Computed values

- PbHfS3 (space group #160): sX-LDA calculated lowest direct band-gap energy E_dir 2.017 eV
- YScTl2Te4 (space group P2/m): HSE06 calculated lowest direct band-gap energy E_dir 0.927 eV, VRH shear modulus G 20.79 GPa, Young's modulus E in the Hill approximation 51.71 GPa, Poisson's ratio ν_H in the Hill approximation 0.244, polycrystalline longitudinal elastic wave velocity v_l 3.061 km s⁻¹, polycrystalline transverse sound velocity 1.781 km s⁻¹